When Pd15CuIn4 (No. 123) is calculated with OFR2, the density of electronic states g(E) within roughly 0.4 eV on either side of the Fermi level is 0.804 states/eV per atom.

When Sn substituting for Sb in La4SbSe3 (I4/mmm) (1 in 5) is calculated with r2SCAN+SOC, the density of electronic states g(E) within roughly 0.4 eV on either side of the Fermi level is 0.541 states/eV per atom.

When Ti7FeIn4N4 (No. 187) (far pair) is calculated with rMS-RPBEl, the density of electronic states g(E) within roughly 0.4 eV on either side of the Fermi level is 0.479 states/eV per atom, the spin polarization near the Fermi level is -11.32 %, the net spin magnetisation per cell is 5.386 μ_B and the largest local magnetic moment (spin contribution) is 2.609 μ_B.

When La substituting for Sc (next to 1 Co, 4 Rh, 6 Sc and 3 Zn) in Sc4Rh2CoZn (R-3m) (1 in 16) is calculated with WC, the density of electronic states g(E) within roughly 0.4 eV on either side of the Fermi level is 0.576 states/eV per atom.

We ran PBEsol+SOC on a Co atom occupying a Rh lattice site (Co_{Rh}) (6-fold site) in Yb4Rh7Sb6 (No. 229) (1 in 14) (remark: 4f moments left out) and found that its density of electronic states g(E) within roughly 0.4 eV on either side of the Fermi level is 0.419 states/eV per atom, its largest local magnetic moment (spin contribution) is 1.043 μ_B and its maximum magnitude of the site-projected orbital moment is 0.102 μ_B.

We ran PBEsol on a neutral Ge monovacancy (V_{Ge}) in Li2CaGe (No. 225) (64-atom cell) and found that its density of electronic states g(E) within roughly 0.4 eV on either side of the Fermi level is 0.252 states/eV per atom.

We ran HSE06 on a Ti atom occupying a Sc lattice site (Ti_{Sc}) (next to 6 S) in ordered ScSe0.25S0.75 (No. 221) (1 in 16) and found that its density of electronic states g(E) within roughly 0.4 eV on either side of the Fermi level is 0.439 states/eV per atom.

When a neutral Nb-on-Ta antisite (Nb_{Ta}) (next to 8 Ta) in Ta8Nb (No. 139) (27-atom cell) is calculated with HSE06, the density of electronic states g(E) within roughly 0.4 eV on either side of the Fermi level is 1.107 states/eV per atom.

When CaTi2Ga4 (No. 139) is calculated with HISS, the density of electronic states g(E) within roughly 0.4 eV on either side of the Fermi level is 0.515 states/eV per atom.

We ran HSE06 on a neutral Si interstitial (Si_{i}) in Ti10Si7 (No. 162) (34-atom cell) and found that its density of electronic states g(E) within roughly 0.4 eV on either side of the Fermi level is 0.447 states/eV per atom.

We ran LDA on a Sb atom occupying a Sn lattice site (Sb_{Sn}) in NpIrSn (No. 189) (1 in 9) and found that its density of electronic states g(E) within roughly 0.4 eV on either side of the Fermi level is 2.209 states/eV per atom, its spin polarization near the Fermi level is 84.79 %, its net spin magnetisation per cell is 30.52 μ_B and its largest local magnetic moment (spin contribution) is 3.266 μ_B.

When a neutral Mg monovacancy (V_{Mg}) (site 3 of 3) in Mg3ZrIr4 (No. 123) (32-atom cell) is calculated with PBEsol, the density of electronic states g(E) within roughly 0.4 eV on either side of the Fermi level is 0.524 states/eV per atom.

When a neutral O interstitial (O_{i}) in barium iron tantalate (Ba2FeTaO6) (No. 123) (30-atom cell) is calculated with r²SCAN (remark: not the ground state), the density of electronic states g(E) within roughly 0.4 eV on either side of the Fermi level is 0.126 states/eV per atom, the spin polarization near the Fermi level is -66.57 %, the net spin magnetisation per cell is 14.28 μ_B and the largest local magnetic moment (spin contribution) is 3.918 μ_B.

We ran PBEsol on Ti2NbC2N (No. 107) and found that its density of electronic states g(E) within roughly 0.4 eV on either side of the Fermi level is 0.333 states/eV per atom.

We ran HSE06 on B substituting for Ge in Cu2GeTe3 (Cm) (1 in 5) and found that its density of electronic states g(E) within roughly 0.4 eV on either side of the Fermi level is 0.167 states/eV per atom.

We ran vdW-DF2 on Hf2Zr2C3O (R-3m) and found that its density of electronic states g(E) within roughly 0.4 eV on either side of the Fermi level is 0.297 states/eV per atom.